Simulation summary

Calculations on a surface Hf atom (bonded to 4 F and 4 O; 2.2 Å below the adsorbate-free surface's top heavy atom) beside intact adsorbed acetic acid on monoclinic HfO2(-111) fluorinated to 18.3 F atoms/nm² (coverage = 0.76/nm2) with r²SCAN+rVV10 (remark: the surface is metastable, as it has a lower form; a bond of the surface opens) yield a length of the shortest hafnium–fluorine bond of 1.89 Å, a maximum bond distance r_max(Hf–F) of 2.25 Å, a length of the shortest hafnium–oxygen bond of 2.08 Å and a maximum bond distance r_max(Hf–O) of 2.42 Å.